crystal & symmetry & method & result \\
\hline
MgAg$_4$ & I4/m & r2SCAN meta-GGA & volume per atom 17.4 Å^3/atom \\
Cs$_2$FeAlSe$_4$ & C2 & r²SCAN+rVV10 & electron effective mass for density of states calculations 12 m_e; N$_C$ (300 K) 1.1e+21 cm^-3; gap to the next-higher conduction band in the same spin channel 0.04 eV; m$_h$* 4.3 m_e; effective hole mass for density of states calculations 5.3 m_e; VB effective density of states at 300 K 3.1e+20 cm^-3 \\
La4CoRu & P21/c & r2SCAN meta-GGA & Bader volume averaged over La sites 30.7 Å3; Bader volume averaged over Co sites 28.8 Å3; Bader volume averaged over Ru sites 34.9 Å3 \\
CaCuHg2F8 & P-1 & r2SCAN meta-GGA & energy above the convex hull 37 meV atom⁻¹; cohesive energy 3.46 eV per atom; crystallographic density D$_x$ 6.69 g/cc; heat of formation with spin-orbit effects included -2.289 eV per atom \\